DFT results

## Al₄AuPt (No. 123), neutral V_Al defect, 24-atom host supercell, chemical potentials taken from the elemental phases
MS-B86bl results
formation energy: 2.12 eV

## Ag₆Sr₂Ba (No. 191), neutral V_Sr defect, 27-atom host supercell, chemical potentials taken from the elemental phases
PET-MAD-S 1.6 (machine-learned potential) results
formation energy: 2.68 eV